{"compound": "[Ga(CH3N5)(OH)(H2O)4]2+ (solvent: water)", "system": "octahedral, singlet, ligand bound by 1 ring N, protonated at ring N; ligand, in any protonation state: 5-aminotetrazolate", "method": "B3LYP-D4/C-PCM with 12 explicit outer waters", "mean length of the bonds between Ga and the ligand's endocyclic N [Å]": 2.077, "average Ga–O distance to the hydroxo ligands [Å]": 1.905, "d_avg(Ga–OH₂) [Å]": 2.037, "number of hydrogen bonds donated to outer-sphere water molecules": 8, "number of solute–outer water hydrogen bonds with the solute as acceptor": 2}
{"compound": "aqueous [Ga(C7H6N2)(H2O)5]³⁺", "system": "octahedral, singlet, ligand bound by 1 ring N, protonated at ring N; ligand, in any protonation state: benzimidazole", "method": "B3LYP-D4/C-PCM with 12 explicit outer waters", "mean length of the bonds between Ga and the ligand's endocyclic N [Å]": 2.023, "d_avg(Ga–OH₂) [Å]": 2.013, "number of hydrogen bonds donated to outer-sphere water molecules": 10, "number of solute–outer water hydrogen bonds with the solute as acceptor": 1}